DFT results

formula	symmetry	system	method	remark	E_surf [J/m²]
(001) intermetallic HfTa5W6 surface	Immm	13.7 Å thin film	GAM	doubtful: it includes the strain energy of another functional's geometry	3.55